Computed values

When the third intermediate in the aqueous cleavage of the Si-N bond of Si(NH2)3-NHSiH3 (a cluster model of silicon nitride) by water (helped by H2PO4⁻) (3 further explicit waters, etchant at 1 mol/L, associative path; at this point: adduct) is calculated with ωB97M-V/SMD//B3LYP-D4, the Si-N Wiberg bond order (bond to the leaving group) is 0.42, the intrinsic atomic orbital charge on the central Si is 1.73 e, the intrinsic atomic orbital charge on the leaving N is -0.95 e and the Si-O Wiberg bond order (new bond) is 0.71. We ran r²SCAN on ScPdGa (Pnma) (r2SCAN structure, axes b < a < c) and found that its mean Fermi velocity is 5.73 ×10⁵ m/s. When an O atom (bonded to 1 In and 3 Zn; 2.33 Å from the defect) at interstitial H (charge -1; as a hydroxyl; nearest metals Zn at 2.5 Å, Zn at 2.5 Å, Zn at 2.7 Å, In at 2.9 Å and Zn at 3.1 Å) in amorphous In-Zn oxide (In:Zn = 1:2) is calculated with LAK on r2SCAN geometries (remark: such values missed their lab check; a learned potential made the glass; it may ionize in a larger cell; metals trap two of the electrons, and in HSE06 such forms are almost never as stable as charge +1; includes a lasting rearrangement of the glass), the quadrupole coupling C_Q of ¹⁷O is -2.14 MHz. When a free-standing (101) slab of polar orthorhombic (Pca21) Hf0.5Zr0.5O2 with 8 cation layers (Ps along c, interleaved Hf and Zr atomic layers, double-sided H2O adsorption, 2 per side per 37 Å² cell) is calculated with LDA on r2SCAN+rVV10 geometries (remark: not checked against measurements), the energy of the crystal that it was cut from relative to the bulk monoclinic (P21/c) phase is 43.3 meV per cation. When electron-attachment-induced CO loss from gas-phase RuCl(CO) giving RuCl⁻ is calculated with CCSD(T)//ωB97X-D3(BJ) (remark: not checked against measurements; a ground state's spin is unsure), the thermochemical threshold energy at 0 K is 0.35 eV. When a Ga atom (with a share of the trapped electrons; neighbours O at 1.85, 1.88 and 1.95 Å; nearest metal In at 2.53 Å; 1.6 Å from the defect) at an O vacancy holding one H (charge -1; as H on metal; the missing O was bonded to 1 In, 2 Ga and 1 Zn; nearest metals Ga at 1.6 Å, In at 1.8 Å, Ga at 2.1 Å, Zn at 2.6 Å and Zn at 3.6 Å) in amorphous indium gallium zinc oxide with an atomic ratio of In:Ga:Zn = 1:2:1 is calculated with LAK on r2SCAN geometries (remark: such values missed their lab check; a learned potential made the glass; metals trap two of the electrons, and in HSE06 such forms are almost never as stable as charge +1; the sign means little, as η is near 1), the quadrupole coupling C_Q of ⁷¹Ga is -24.8 MHz and the field-gradient asymmetry η is 0.96. We ran r2SCAN+rVV10 on the etch step HF(g) → F (on 1 Al) + H (on 1 O) (HF splitting its H-F bond, starting over Al and O) on amorphous Al2O3 with a surface F coverage of 7.2 nm⁻² (simulation cell of 1.11 nm²) (remark: one patch of a glass that a learned potential made; the surface is metastable, as it has a lower form) and found that its highest occupied level of the slab (before the step, relative to vacuum) is -8.39 eV, its lowest unoccupied level of the slab (before the step, relative to vacuum) is -3.91 eV and its change in the cell's outward dipole (at the transition state, from the surface before the step) is -0.03 e Å. When the aqueous C6H4N3⁻ ion (singlet; ligand, in any protonation state: benzotriazole) is calculated with ωB97M-V/SMD//B3LYP-D4 with 12 explicit outer waters, the mean total intrinsic atomic orbital charge on the outer waters is -0.36 e. We ran spin-polarized r2SCAN+rVV10 on geometries relaxed without spin on a polar Pca2_1 ZrO2(001) slab between the Ti faces of two TiN(111) electrodes shorted together (NaCl-type TiN strained onto a film of 8 cation planes, sharp-interface monodomain model, polarization relative to the cubic CaF₂-type structure) (remark: the same calculation in r2SCAN+rVV10 missed its lab check; a band edge is near the Fermi level in r2SCAN+rVV10, so carriers may spill into the film; includes any change in the interface's bonding) and found that its change in the electron barrier on polarization switching (pointing away from the electrode minus toward it) is 0.57 eV. When inward diffusion of H at the Si-terminated MnP-type RhSi(011) surface (axes b < a < c, 1.3 H atoms/nm², from its most stable site on the surface to that up to 2.15 Å deep) is calculated with BEEF-vdW on rescaled rev-vdW-DF2 geometries (remark: not checked against measurements), the overall barrier (without zero-point energy) is 1.07 eV. When GaEt3 adsorbed on amorphous SiO2 with 4.1 OH per nm² (molecular adsorption, coverage 0.69 nm⁻²) is calculated with HSE06-D3//r2SCAN+rVV10 (remark: the same calculation in r2SCAN+rVV10 missed its lab check; one small patch, and a learned potential made the glass; the surface is metastable, as it has a lower form), the adsorption energy (negative if bound) is -0.96 eV. We ran PBEsol on Pd migration by the vacancy mechanism in MnP-type NiSi (Pnma) (path: the lowest for long-range travel, on Ni's site, paired with a vacancy of Ni) (remark: not checked against measurements) and found that its migration barrier is 2.55 eV. We ran r2SCAN ΔSCF on r2SCAN+rVV10 geometries on a Ti atom (in Cl2Ti; bonded to 2 Cl, and to 4 W of the surface) of reacted TiCl4 (split into Cl2Ti (on W) and 2 × Cl (on W)) on bare W(110) (coverage 0.88 per nm²) (remark: its lab check passed, but had no case like this; its calibration, in a metal, may not carry over; other products may be lower; less sure for a transition metal in a compound) and found that its core-level Ti 2p3/2 binding energy (from the Fermi level, calibrated to one measured line) is 454.14 eV. When the AsH3 adsorption complex on clean Cu(111) (molecular adsorption, coverage 1.14 nm⁻²) is calculated with rev-vdW-DF2 (remark: the same calculation in r2SCAN+rVV10 missed its lab check), the adsorption energy (negative if bound) is -0.57 eV. We ran r2SCAN-D4//ωB97X-D3(BJ) on the gas-phase ion-pair formation e⁻ + AlH2(hmds) → AlH(hmds)⁺ (rearranged) + H⁻ + e⁻ (hmds: bis(trimethylsilyl)amido) (remark: not checked against measurements) and found that its thermochemical threshold energy at 0 K is 8.38 eV. When initially bare amorphous InGaZnO4, after adsorbing 6.9 H per nm² (1.16 nm² cell) is calculated with r2SCAN+rVV10 (remark: a rebuilt layer, which a real surface needn't reach; one patch of a glass that a learned potential made), the shift of the vacuum level from the unmodified surface (against the potential deep in the slab) is -0.50 eV. We ran B2GP-PLYP-D3(BJ)//ωB97X-D3(BJ) on gaseous MeOCH2CH2OMe (name: 1,2-dimethoxyethane) and found that its vertical ionization energy is 9.65 eV and its adiabatic ionization energy is 8.84 eV. We ran B3LYP-D4/C-PCM on the intermediate in the aqueous cleavage of the Si-Si bond of Si(OH)2F-SiH3 (a cluster model of silicon) by water (3 further explicit waters, in pure water, associative path; at this point: adduct) and found that its Si-Si distance (bond to the leaving group) is 2.355 Å. We ran B2GP-PLYP-D3(BJ)//ωB97X-D3(BJ) on the gas-phase ion-pair formation e⁻ + Hf(NEtMe)3 → Hf(NEtMe)2⁺ (rearranged) + NEtMe⁻ + e⁻ (remark: not checked against measurements) and found that its thermochemical threshold energy at 0 K is 8.56 eV. We ran RPBE//rev-vdW-DF2 on CHCHCHCHCHCC* → CCHCHCHCHCC* + H* on Mo(110) (remark: not checked against measurements) and found that its reaction energy (each species adsorbed separately) is -0.34 eV. When the reaction O-H* + HfCl4 → O-HfCl3* + HCl on a-MoO3 surface (4.1 OH nm⁻²) representing the native oxide of molybdenum (1.46 nm² surface unit cell, gas-phase pressure of 10 Pa) is calculated with transition-state theory on ωB97M-V//r2SCAN+rVV10 (remark: r2SCAN+rVV10 missed its lab check on sticking probabilities; one patch of a glass that a learned potential made), the Arrhenius activation energy of the reaction from the adsorbed state (250 °C) is 0.53 eV, the log10 of the rate constant of the reaction from the adsorbed state in s⁻¹ (250 °C) is 7.5, the log10 of the reverse rate constant in s⁻¹ (250 °C) is 10.6 and the log10 of the reaction probability per collision (250 °C) is -0.6. When electron-attachment-induced NH2 loss from gas-phase MoCl2(NH2) giving MoCl2⁻ is calculated with r2SCAN-D4//ωB97X-D3(BJ) (remark: not checked against measurements), the thermochemical threshold energy at 0 K is 1.24 eV. When W(CO)6 on Si(100)-(2×1) where every dimer carries one NH2 on one atom and one H on the other, the NH2 always on the same side of the row (molecular adsorption, coverage 0.85 nm⁻²) is calculated with ωB97M-V//r2SCAN+rVV10 (remark: not checked against measurements), the adsorption energy (negative if bound) is -0.54 eV. We ran ωB97M-V//PBE0-D3(BJ) on the gas-phase reaction ZnH2 + HF → ZnHF + H2 (remark: not checked against measurements; the barrier from the reactants' complex may be much higher) and found that its activation enthalpy at 298 K (one step, from separated reactants) is 32.2 kJ/mol, its Gibbs energy of activation at 298 K and 1 bar (one step, from separated reactants) is 65 kJ/mol, its Gibbs energy of activation at 500 K and 1 bar (one step, from separated reactants) is 88 kJ/mol and its Gibbs energy of activation at 700 K and 1 bar (one step, from separated reactants) is 111 kJ/mol. We ran ωB97X-D3(BJ) on gaseous Mo(CO)3⁺ (doublet, cation of: tricarbonylmolybdenum) and found that its shortest Mo-C distance (center to ligand) is 1.966 Å, its longest Mo-C distance (center to ligand) is 1.994 Å, its smallest C-Mo-C angle is 82 degrees and its largest C-Mo-C angle is 94 degrees. We ran r2SCAN + a Boltzmann size-effect model on C14 Laves phase LuOs2 ((11-20)-oriented single crystal, current in the (11-20) plane at 90° to [0001], completely diffuse boundary scattering at the surfaces) (remark: not checked against measurements; its bulk resistivity comes from a calculation that missed its lab check; the mean free path is too short for Boltzmann transport to be reliable) and found that its thin-film resistivity at 295 K (5 nm thick) is 133 μΩ cm, its thin-film resistivity at 295 K (10 nm thick) is 125 μΩ cm and its thin-film resistivity at 295 K (20 nm thick) is 120 μΩ cm. When Bi on Ga's site in GaAl7N8 (Cm) (an ordered alloy) is calculated with r2SCAN with HSE06 band edges (remark: spin-orbit coupling matters here, and is left out; an unsure finite-size correction; the host's gap may be too narrow), the transition level above valence band (+2/+1) is 1.82 eV and the transition level below conduction band (+2/+1) is 3.41 eV. When glide on (10-10) with slip vector 1/3[-12-10] in gallium arsenide (P6_3mc, No. 186) (interplanar spacing 2.31 Å at the slip plane) is calculated with r²SCAN, the slip vector length is 3.994 Å. When dissociation of adsorbed CH3CH2CH2 into CH3CHCH2* and H* on Al-terminated θ-CuAl2(001) is calculated with r2SCAN+rVV10//rev-vdW-DF2 (remark: the same calculation in rev-vdW-DF2 missed its lab check), the activation barrier from the adsorbed reactant is 1.15 eV. We ran rev-vdW-DF2 on an ordered monolayer of the phosphonic acid C12H24F3O3P (R-PO(OH)2 → RPO3H* + ½ H2, R = 12,12,12-trifluorododecyl) on pristine Ru(0001) (remark: not checked against measurements; a small difference, which magnifies errors) and found that its reaction energy per added molecule (on going from 3.17 to 3.97 per nm², negative if favourable) is -3.3 eV and its reaction energy per added molecule (on going from 3.97 to 4.54 per nm², negative if favourable) is -3.1 eV. When the etch reaction BaF2(s) + 2 PEt3(g) → BaF2(PEt3)2(g) of BaF2 (bulk) (Fm-3m) is calculated with ωB97M-V//r2SCAN+rVV10 (remark: only r2SCAN+rVV10 has a lab check's verdict), the overall reaction energy per atom removed is 2.83 eV. When a free-standing (010) slab of polar orthorhombic (Pca21) HfO2 with 4 cation layers (polar axis [001], H2O-covered surfaces (2 H2O/26 Å² each)) is calculated with r2SCAN+rVV10 (remark: not checked against measurements), the effective coordination number in cation layer 1 (counted from the surface, mean of both faces) is 6.8 and the effective coordination number in cation layer 2 (counted from the surface, mean of both faces) is 6.9.